According to DFT-r2SCAN, a Ba dopant on an Ac site (Ba_{Ac}) in RbNa2AcI6 (R3, rhombohedral) (1 in 4) has a total spin moment ms of the cell of 1 μB and a largest atomic spin magnetic moment of 0.180 μB.
At the DFT-r2SCAN level, a Pd dopant on a Ca site (Pd_{Ca}) in lime (CaO) (1 in 16) shows a total spin moment ms of the cell of 2 μB and a largest atomic spin magnetic moment of 1.278 μB.
According to DFT-PBEsol, a Ga dopant on a Mn site (Ga_{Mn}) (next to 4 Co and 4 Mn) in Mn2CoAl (F-43m, cubic) (1 in 16) (remark: doubtful) has a total spin moment ms of the cell of 12 μB and a largest atomic spin magnetic moment of 2.409 μB.
At the DFT-PBEsol level, a neutral Li-on-Nb antisite (Li_{Nb}) in ferroelectric LiNbO3 (R3c, rhombohedral) (40-atom cell) shows a total spin moment ms of the cell of 4 μB and a largest atomic spin magnetic moment of 0.762 μB.
According to GAM, Hf substituting for Ca (10-fold site) in Ca3SiO (Imma) (1 in 18) (remark: doubtful) has a total spin moment ms of the cell of 0.366 μB and a largest atomic spin magnetic moment of 0.099 μB.
According to DFT-r2SCAN, a neutral Sc vacancy (site 1 of 2) in YSc2In3N6 (P4mm) (48-atom cell) (remark: doubtful: the moment doesn't fit the electron count, so bands are partly filled on this k-mesh) has a total spin moment ms of the cell of 2.556 μB and a largest atomic spin magnetic moment of 0.526 μB.
At the DFT-r2SCAN level, a Ge dopant on an As site (Ge_{As}) (site 1 of 5) in ordered In0.25Al0.75As (P-4m2, tetragonal) (3.12% Ge) (remark: doubtful) shows a total spin moment ms of the cell of 0.333 μB and a largest atomic spin magnetic moment of 0.084 μB.
At the PBEsol+D3(BJ) level, a N dopant on an O site (N_{O}) in La3SeO3 (R-3, rhombohedral) (4.17% N) shows a total spin moment ms of the cell of 1.009 μB and a largest atomic spin magnetic moment of 0.127 μB.
According to r2SCAN+rVV10, Mo substituting for As in NaMgAsO4 (I-4) (1 in 5) has a total spin moment ms of the cell of 1 μB.
According to SCAN, a Ti dopant on an In site (Ti_{In}) in zinc-blende InSb (1 in 16) (remark: doubtful: the moment doesn't fit the electron count, so bands are partly filled on this k-mesh) has a total spin moment ms of the cell of 0.750 μB and a largest atomic spin magnetic moment of 0.886 μB.
According to DFT-PBEsol, an O dopant on a N site (O_{N}) (site 3 of 6) in ScAl2B3N6 (Cm, monoclinic) (8.33% O) has a total spin moment ms of the cell of 0.999 μB and a largest atomic spin magnetic moment of 0.141 μB.
According to TASK, a Cl dopant on an O site (Cl_{O}) (4-fold site) in KCrS2O8 (P-3, trigonal) (1 in 24) has a total spin moment ms of the cell of 10 μB and a largest atomic spin magnetic moment of 3.088 μB.